First-principles data

SnGe₃N₂Br₂, atomically thin sheet / HSEsol (remark: doubtful: it includes the strain energy of another functional's geometry) / energy of mixing from Sn2NBr and Ge2NBr as such sheets 19.85 meV/atom
SnGeNBr, atomically thin sheet / HSEsol (remark: doubtful: it includes the strain energy of another functional's geometry) / energy of mixing from Sn2NBr and Ge2NBr as such sheets 11.38 meV/atom